We ran HSE06 on r²SCAN geometries on an O atom (bonded to 2 In and 2 Zn; 3.47 Å from the defect) at interstitial H (charge +1; as a hydroxyl; nearest metals Zn at 2.5 Å, Zn at 2.6 Å, In at 2.7 Å, Zn at 2.9 Å and Zn at 3.0 Å) in a-InGaZnO4 cooled at a rate of 3 × 10¹² K/s (remark: such values missed their lab check; a learned potential made the glass) and found that its ¹⁷O C_Q is 2.81 MHz.
We ran r²SCAN with semicore states on an O atom (bonded to 3 In and 1 Zn at 2.00 to 2.41 Å) in amorphous In-Ga-Zn-O (In:Ga:Zn = 10:1:1) (melt-quench model no. 3, without defects) (remark: such values missed their lab check; a learned potential made the glass; the sign means little, as η is near 1) and found that its ¹⁷O C_Q is -1.37 MHz.
When an O atom (bonded to 1 In and 3 Zn; to 2 In and 2 Zn without the defect; 3.30 Å from the defect) at an O vacancy holding one H (charge -1; as H on metal; the missing O was bonded to 2 In, 1 Ga and 1 Zn; nearest metals In at 1.8 Å, In at 1.9 Å, In at 2.7 Å, In at 3.3 Å and Ga at 3.6 Å) in amorphous In-Ga-Zn-O (In:Ga:Zn = 5:1:3) is calculated with r2SCAN meta-GGA (remark: such values missed their lab check; a learned potential made the glass; it may ionize in a larger cell; metals trap two of the electrons, and in HSE06 such forms are almost never as stable as charge +1), the ¹⁷O C_Q is -2.17 MHz and the quadrupole asymmetry parameter η is 0.25.
We ran HSE06 on r²SCAN geometries on an O atom (neighbours Zn at 1.84 Å (which has 3 O), Zn at 1.92 Å (4 O), Zn at 2.01 Å (4 O), Zn at 2.12 Å (5 O); 2.83 Å from the defect) at an O vacancy (charge +2; the missing O was bonded to 2 In and 1 Zn; nearest metals In at 2.3 Å, Zn at 2.3 Å, In at 2.7 Å, Zn at 2.8 Å and Zn at 2.9 Å) in amorphous In-Zn oxide (In:Zn = 1:3) (remark: such values missed their lab check; a learned potential made the glass) and found that its ¹⁷O C_Q is 2.88 MHz and its quadrupole asymmetry parameter η is 0.15.